Computed values

K2NiF4-type dipotassium manganese tetrafluoride; DFT-PBEsol; cell parameter a: 4.156 Å; unit-cell parameter c: 13.13 Å; mass per unit volume: 3.063 g/cm3; avg. NN distance rNN: 2.221 Å [measured: a = 4.171, c = 13.259 Å (K2NiF4 type, tetragonal, single crystal, 300 K, neutron diffraction), density 3 g/cm³ (K2NiF4 type, pycnometry)]